When VMnS4 (P-1) is calculated with r²SCAN+rVV10, the net spin moment is 0.67 μ_B/atom.
We ran r²SCAN on a (101) film of Co3Ni2Al5 (about 11 Å thick ({510} on the underlying cubic axes), with In for the outermost Al) and found that its net spin moment is 0.26 μ_B/atom.
When Co2PtSi2 (100) (P4/mbm) (9.9 Å thick layer) is calculated with LDA, the net spin moment is 0.09 μ_B/atom.
When Co5NiAl2 (Amm2) is calculated with N12, the net spin moment is 0.75 μ_B/atom.